Computed values

compound; case; method; remark; result
gaseous MoOS2⁻; doublet, anion of: oxodisulfidomolybdenum; ωB97X-D3(BJ); -; "Hirshfeld atomic charge of Mo 0.46 e; Hirshfeld atomic charge of O -0.44 e; Hirshfeld partial charge on each sulfur atom -0.51 e; unpaired spin population on molybdenum from Hirshfeld analysis 1.04; unpaired spin population on oxygen from Hirshfeld analysis 0.00; integrated spin density on each S atom (Hirshfeld partitioning) -0.02"
Mo self-diffusion along the Σ3 (110) twist grain boundary in bcc Mo; -; RPBE; the same calculation in r2SCAN missed its lab check; "migration activation energy of Mo monovacancies along [1-12] 0.99 eV; migration activation energy of Mo monovacancies along [1-1-1] 0.85 eV; E_m^SIA along [1-12] for Mo 0.13 eV; E_m^SIA along [1-1-1] for Mo 0.20 eV"